{"formula": "IrB", "sg": "P4/nmm", "xc": "PBEsol+SOC", "density of states within about 0.2 eV of the Fermi level [states/eV per atom]": 0.332, "mean Fermi velocity [10⁵ m/s]": 5.004}
{"formula": "V8Pd", "sg": "I4/mmm", "xc": "r2SCAN+SOC", "density of states within about 0.2 eV of the Fermi level [states/eV per atom]": 0.999}